ordered CdSn<sub>2</sub>Se<sub>0.5</sub>S<sub>2.5</sub> in Amm2, #38 by HSE06 (remark: doubtful: it includes the strain energy of another functional's geometry) -> ΔH<sub>mix</sub> relative to CdSn<sub>2</sub>S<sub>3</sub> (I4/mmm) and CdSn<sub>2</sub>Se<sub>3</sub> (I4/mmm) 5.998 meV per atom